## CrB-type strontium monosilicide
r²SCAN with spin–orbit coupling results
remark: The undoped crystal's own electrons and holes change the coefficient by 10 μV/K or more up to 10²¹ per cm³ at 300 K, up to 10²¹ at 600 K and up to 10²¹ at 900 K, and the second set's often at heavier doping and lower temperature too. Those values, of which some even have their sign reversed, hang on the overlap, and on giving electrons and holes the same relaxation time. r2SCAN can close a real gap
undoped conductivity over relaxation time (300 K): 110 ×10¹⁸ per Ω m s
undoped conductivity over relaxation time (600 K): 110 ×10¹⁸ per Ω m s
undoped conductivity over relaxation time (900 K): 110 ×10¹⁸ per Ω m s

## AlKSiS₄ in I4̄
r²SCAN+rVV10 results
remark: without LO-TO splitting
top optical phonon: 518 cm-1

## Mo₂Ba₃O₉ in R3̄c, conduction electrons
HSE06 with spin–orbit coupling results
Seebeck coefficient at 900 K (doping 1e+18 per cm³): -804 μV/K
Seebeck coefficient at 900 K (doping 1e+19 per cm³): -605 μV/K
Seebeck coefficient at 900 K (doping 1e+20 per cm³): -407 μV/K
Seebeck coefficient at 900 K (doping 1e+21 per cm³): -209 μV/K

## farringtonite-type cobalt phosphate, 300 K
r²SCAN+U results
lattice thermal conductivity (a): 4.7 W/(m K)
lattice thermal conductivity (b): 2.9 W/(m K)
lattice thermal conductivity (c): 4.5 W/(m K)

## (UO2)2(C2O4)(OH)2·2H2O in P-1, holes
r²SCAN with spin–orbit coupling results
Seebeck coefficient at 600 K (doping 1e+18 per cm³): 749 μV/K
Seebeck coefficient at 600 K (doping 1e+19 per cm³): 551 μV/K
Seebeck coefficient at 600 K (doping 1e+20 per cm³): 352 μV/K
Seebeck coefficient at 600 K (doping 1e+21 per cm³): 151 μV/K

## WNbLiO₆ in P4̄2₁m
r²SCAN results
remark: signs depend on the cell's orientation
ions' part of the Pockels coefficient (r41): -56.1 pm/V
ions' part of the Pockels coefficient (r63): -0.44 pm/V

## YLa₃S₆ in R3̄, 300 K
r²SCAN+rVV10 results
median free path (heat carriers): 74 nm
median speed (heat carriers): 2.1 km/s
median lifetime (heat carriers): 34 ps

## Bi2ZnPdO6 in R3
r²SCAN results
calculated non-polar reference's band gap: 1.03 eV

## LaAs₂P₃ in P2₁/m
r²SCAN results
rms displacement at 298 K (La, a): 0.119 Å
rms displacement at 298 K (La, b): 0.098 Å
rms displacement at 298 K (La, c): 0.086 Å
rms displacement at 298 K (As, a): 0.116 Å
rms displacement at 298 K (As, b): 0.109 Å
rms displacement at 298 K (As, c): 0.106 Å

## Cr2AlC in R3m
r²SCAN results
mean linear thermal expansion (100 K): 3.4 ppm/K
mean linear thermal expansion (200 K): 7.5 ppm/K
mean linear thermal expansion (300 K): 9.5 ppm/K
mean linear thermal expansion (400 K): 10.4 ppm/K
mean linear thermal expansion (500 K): 11.0 ppm/K
mean linear thermal expansion (700 K): 11.5 ppm/K
expt.: Cr2AlC (211 MAX phase, P63/mmc): linear thermal expansion coefficient 12.8 10⁻⁶/K (polycrystal, dilatometry)

## fluorite CdF2 in Fm-3m
r²SCAN results
isochoric specific heat at 298 K: 0.445 J/(g K)

## TaB in Cmcm
HSE06 with spin–orbit coupling results
undoped carriers of each sign (300 K): 2.6e+21 per cm³
undoped carriers of each sign (600 K): 2.7e+21 per cm³
undoped carriers of each sign (900 K): 2.7e+21 per cm³